According to r2SCAN, BaCaNH [P6_3mc, #186] (+2.4% axial strain in the [0001] direction) has an energy difference ΔE with respect to the unstrained lattice of 1.995 meV atom⁻¹ and a uniaxial stress σ (positive in tension) of 1.607 GPa.

At the PBEsol level, pyrochlore indium disilicate (ε_biax = -1% in the (001) plane) shows an energy difference ΔE with respect to the unstrained lattice of 3.203 meV atom⁻¹ and an average in-plane stress (tensile positive) of -5.014 GPa.

At the r²SCAN+D3(BJ) level, C4H10Cl2N10Zn [C2/c, #15] (ε_biax = +1.2% in the (001) plane) shows an energy difference ΔE with respect to the unstrained lattice of 0.250 meV atom⁻¹ and an average in-plane stress (tensile positive) of 0.281 GPa.

At the PET-MAD-S 1.6 (machine-learned potential) level, Pb2Zr3O8 [C2/m, #12] (ε_biax = +1.5% in the (010) plane) shows an energy difference ΔE with respect to the unstrained lattice of 2.606 meV atom⁻¹ and an average in-plane stress (tensile positive) of 1.703 GPa.

At the PET-OMat-S (machine-learned potential) level, TiCo [Pm-3m, #221] (-1.2% axial strain in the [111] direction) shows an energy difference ΔE with respect to the unstrained lattice of 1.089 meV atom⁻¹ and a uniaxial stress σ (positive in tension) of -2.186 GPa.

According to PBEsol, AuIn2SnBi [P3m1, #156] (ε_biax = +3% in the (0001) plane) (remark: doubtful) has an energy difference ΔE with respect to the unstrained lattice of 8.020 meV atom⁻¹.

According to PET-OMat-S (machine-learned potential), karelianite (vanadium sesquioxide) (+3.38% [0001]/[11-20] shear strain) has an energy difference ΔE with respect to the unstrained lattice of 2.984 meV atom⁻¹ and a shear stress of 2.614 GPa.

According to PBEsol, Cd2Zn5Te7 [R3m, #160] (ε_biax = +0.5% in the (0001) plane) has an energy difference ΔE with respect to the unstrained lattice of 0.318 meV atom⁻¹ and an average in-plane stress (tensile positive) of 0.441 GPa.

According to r²SCAN+D3(BJ), In2B3N4As [Imm2] (+3% biaxial strain in the (001) plane) has an energy difference ΔE with respect to the unstrained lattice of 20.39 meV atom⁻¹ and an average in-plane stress (tensile positive) of 9.436 GPa.

At the rigid-ion Morse (force field) level, strontium stannate [Imma, #74] (ε_biax = -2% in the (100) plane) shows an energy difference ΔE with respect to the unstrained lattice of 10.72 meV atom⁻¹ and an average in-plane stress (tensile positive) of -6.623 GPa.

According to GFN1-xTB (tight binding), Nb6Cr [C2/m, #12] (ε_biax = +2% in the (010) plane) has an energy difference ΔE with respect to the unstrained lattice of 6.269 meV atom⁻¹ and an average in-plane stress (tensile positive) of 2.514 GPa.

At the r²SCAN+D3(BJ) level, Tl2O [R-3m] (+1.5% uniaxial strain along [11-20], other dimensions held) shows an energy difference ΔE with respect to the unstrained lattice of 0.643 meV atom⁻¹ and a uniaxial stress σ (positive in tension) of 0.828 GPa.

According to LDA, stannite Cu2CdGeTe4 (ε_biax = +1.2% in the (001) plane) has an energy difference ΔE with respect to the unstrained lattice of 1.484 meV atom⁻¹ and an average in-plane stress (tensile positive) of 0.742 GPa.

According to PET-OMat-S (machine-learned potential), LaPdCuLi [R3m, #160] (+1.2% [11-20]/[1-100] shear strain) has an energy difference ΔE with respect to the unstrained lattice of 0.247 meV atom⁻¹ and a shear stress of 0.318 GPa.

According to rev-vdW-DF2, HfZr2Se6 [P-31c, #163] (ε_biax = -1% in the (0001) plane) has an energy difference ΔE with respect to the unstrained lattice of 2.199 meV atom⁻¹ and an average in-plane stress (tensile positive) of -1.375 GPa.

At the PBEsol level, Mg3CdF8 [Cmmm] (-1.5% biaxial strain in the (100) plane) shows an energy difference ΔE with respect to the unstrained lattice of 4.435 meV atom⁻¹ and an average in-plane stress (tensile positive) of -3.494 GPa.

According to MACE-MPA-0 (machine-learned potential), CoNi3Si4 [R3, #146] (ε_biax = +2% in the (11-20) plane) has an energy difference ΔE with respect to the unstrained lattice of 8.269 meV atom⁻¹ and an average in-plane stress (tensile positive) of 5.861 GPa.

According to rVV10, C10H4Cl5NO2S [P-1, #2] (-1% axial strain in the [001] direction) has an energy difference ΔE with respect to the unstrained lattice of 0.044 meV atom⁻¹ and a uniaxial stress σ (positive in tension) of -0.125 GPa.

According to SevenNet-l3i5 (machine-learned potential), ordered BaZnGe0.5Sn0.5 [P-6m2, #187] (uniaxial strain ∥ [0001]: +3%, transverse dimensions constant) has an energy difference ΔE with respect to the unstrained lattice of 3.420 meV atom⁻¹ and a uniaxial stress σ (positive in tension) of 1.192 GPa.

At the PET-MAD-S 1.6 (machine-learned potential) level, B2 RuAl [Pm-3m] (+1.5% shear strain between [001] and [110]) shows an energy difference ΔE with respect to the unstrained lattice of 1.214 meV atom⁻¹ and a shear stress of 1.913 GPa.

At the MACE-MPA-0 (machine-learned potential) level, BaAl2ZrO6 [P2_1/c, #14] (ε_biax = -2.4% in the (001) plane) shows an energy difference ΔE with respect to the unstrained lattice of 8.521 meV atom⁻¹ and an average in-plane stress (tensile positive) of -4.053 GPa.

At the PBEsol level, ordered Cd0.875Hg0.125S0.875Se0.125 [R3m, #160] (uniaxial strain ∥ [0001]: +2%, transverse dimensions constant) shows an energy difference ΔE with respect to the unstrained lattice of 2.519 meV atom⁻¹ and a uniaxial stress σ (positive in tension) of 1.858 GPa.

According to LDA, RbLi2BrCl2 [Immm] (-1.6% uniaxial strain along [010]) has an energy difference ΔE with respect to the unstrained lattice of 0.649 meV atom⁻¹ and a uniaxial stress σ (positive in tension) of -0.550 GPa.

According to PBEsol, Al2InAs3 [Cmc21] (-1.5% uniaxial strain along [001]) has an energy difference ΔE with respect to the unstrained lattice of 2.156 meV atom⁻¹ and a uniaxial stress σ (positive in tension) of -1.823 GPa.

At the CHGNet 0.3.0 (machine-learned potential) level, Zr5Te4 [I4/m] (+3% uniaxial strain along [100]) shows an energy difference ΔE with respect to the unstrained lattice of 2.037 meV atom⁻¹ and a uniaxial stress σ (positive in tension) of 0.831 GPa.

According to mBEEF, rock-salt barium sulfide (ε_biax = +0.8% in the (111) plane) has an energy difference ΔE with respect to the unstrained lattice of 0.808 meV atom⁻¹ and an average in-plane stress (tensile positive) of 0.587 GPa.

At the SevenNet-l3i5 (machine-learned potential) level, CrPt7 [I4/mmm, #139] (-1.5% axial strain in the [001] direction) shows an energy difference ΔE with respect to the unstrained lattice of 1.381 meV atom⁻¹ and a uniaxial stress σ (positive in tension) of -1.872 GPa.

According to r²SCAN+SOC, Ba2Ga3Al4Ge [P-4m2, #115] (ε_biax = +3% in the (001) plane) (remark: doubtful) has an energy difference ΔE with respect to the unstrained lattice of 13.40 meV atom⁻¹.

At the PET-OMat-S (machine-learned potential) level, W2Mo2Ni [P1, #1] (ε_biax = +1.5% in the (001) plane) shows an energy difference ΔE with respect to the unstrained lattice of 4.523 meV atom⁻¹ and an average in-plane stress (tensile positive) of 3.091 GPa.

At the SevenNet-0 (machine-learned potential) level, RbYO2 [R-3m, #166] (+2.25% [11-20]/[1-100] shear strain) shows an energy difference ΔE with respect to the unstrained lattice of 1.520 meV atom⁻¹ and a shear stress of 1.230 GPa.

According to PBEsol, YSc4Ir5 [P4/mmm] (+1.6% biaxial strain in the (001) plane) (remark: doubtful: the k-mesh, or the interpolation on it, may be too coarse) has an energy difference ΔE with respect to the unstrained lattice of 7.843 meV atom⁻¹ and an average in-plane stress (tensile positive) of 4.038 GPa.

According to PBEsol, In4GaAlAs6 [Cm] (+1.6% biaxial strain in the (001) plane, other dimensions held) has an energy difference ΔE with respect to the unstrained lattice of 5.655 meV atom⁻¹ and an average in-plane stress (tensile positive) of 2.131 GPa.